DFT results

compound & system & theory & remark & result \\
\hline
gas-phase dissociative electron attachment e⁻ + Zr(OEt) → Zr + OEt⁻ & - & ωB97M-V//ωB97X-D3(BJ) & not checked against measurements; an atom's spin-orbit lowering may be too small & 0 K thermochemical threshold energy 3.17 eV \\
amorphous indium gallium oxide with an atomic In:Ga ratio of 1:1 & Ga atom (bonded to 4 O; 3.54 Å from the defect) at an O vacancy (charge +2; the missing O was bonded to 2 In and 1 Ga; nearest metals Ga at 2.5 Å, In at 2.5 Å, In at 2.6 Å, Ga at 2.7 Å and In at 3.4 Å) & r²SCAN & such values missed their lab check; a learned potential made the glass & ⁷¹Ga quadrupole coupling C_Q (eQV_zz/h) 20.4 MHz; asymmetry η$_Q$ of the quadrupole coupling tensor 0.34 \\
m-ZrO$_2$ & O$_{\mathrm{i}}$ defect, charge +1, spin 1/2, about C1 symmetry, nucleus: O with 3 Zr at 2.07 to 2.15 Å and 1 O at 2.24 Å, 2.24 Å from the atom with the most spin & PBEsol on HSE06 geometries & this charge is never the stable one & ¹⁷O A$_{iso}$ -19.0 MHz; ¹⁷O anisotropic HFCC A$_{aniso}$ (A∥ = A$_{iso}$ + 2A_aniso) -28.5 MHz; ¹⁷O quadrupole coupling constant -1.99 MHz; net unpaired spin inside the atomic Voronoi polyhedron 0.180 electrons \\
amorphous indium zinc oxide with an atomic In:Zn ratio of 1:3 & O atom (neighbours Zn at 1.88 Å (which has 4 O), Zn at 1.91 Å (4 O), Zn at 1.96 Å (4 O)), defect-free, quenched sample 1, 1 eV broadening, energy scale calibrated to ZnO's measured peak & LAK with a full core hole on r2SCAN geometries & not checked against measurements; a learned potential made the glass & peak absorption cross section at the oxygen K edge (1st peak out of 2) 1.04 Mb; peak absorption cross section at the oxygen K edge (2nd peak out of 2) 0.65 Mb \\